Calculated properties

According to rev-vdW-DF2//r²SCAN+rVV10, the reaction Ge2H6 → GeH3* + GeH3* on clean Ge(100)-p(2×2) with buckled dimers (lateral cell area: 1.28 nm²) (remark: not checked against measurements) has a reaction energy (from the separated reactants to the adsorbed products) of -1.62 eV.

At the transition-state theory on rev-vdW-DF2//r²SCAN+rVV10 level, the reaction RuCp2 → Ru(C5H5)* + C5H5* (opening one of the surface's Si-N bonds; RuCp2 = bis(cyclopentadienyl)ruthenium) on amorphous Si3N4 with 4.3 F and 4.3 NH per nm² (1.16 nm² cell, gas at 10 Pa) (remark: this method missed its lab check on sticking probabilities; a higher saddle may lie on the way; crowded by its periodic images; its edge-sharing tetrahedra may be unusually reactive; one patch of a glass that a learned potential made; the product can fall back, so it assumes a further step that takes 1 s; the saddle covers only part of the step; the slab has a lower form; with estimated vibrations) shows a log10 of the net rate per site in s⁻¹, ignoring competing reactions (150 °C) of -35.9, a log10 of the net rate per site in s⁻¹, ignoring competing reactions (250 °C) of -31.5, a log10 of the net rate per site in s⁻¹, ignoring competing reactions (350 °C) of -28.4 and a log10 of the net rate per site in s⁻¹, ignoring competing reactions (450 °C) of -26.2.

At the transition-state theory on HSE06-D3(BJ)//r²SCAN+rVV10 level, Si3H8 adsorbed on dimerized Si(100)-(2×1) surface saturated with one Cl atom per dimer atom (lateral cell area: 1.18 nm²) (remark: not checked against measurements) shows a log10 of the rate constant of molecular desorption in s⁻¹ (150 °C) of 12.5.

According to transition-state theory on HSE06-D3(BJ)//r²SCAN+rVV10, tricarbonyl(trimethylenemethane)ruthenium adsorbed on a full inhibitor layer of octylphosphonic acid (bound by OctPO3H2 + OH* → PC8H18O3* + H2O; 4.1 per nm²) on a-SiO2 (4.1 OH/nm²) (lateral cell area: 1.45 nm²) (remark: not checked against measurements; one patch of a glass that a learned potential made; the slab has a lower form; with estimated vibrations) has a log10 of the rate constant of molecular desorption in s⁻¹ (150 °C) of 12.3.